## Ag2InGaTe4 (I-4)
PET-MAD-S 1.6 (machine-learned potential) results
V/N: 32.4 A^3/atom